Calculated properties

- 4H-CSi, point defect Li<sub>Si</sub>, 4H structure, k site of the Si sublattice, charge state 0, 2S = 3: HSE06 (remark: from a small supercell, whose images affect the defect strongly) on-site spring constant k<sub>min</sub> of lithium in the most compliant direction 3.9 eV/Å², middle eigenvalue of the on-site force-constant matrix of Li 5.2 eV/Å², largest eigenvalue of the on-site force-constant matrix of Li 5.4 eV/Å²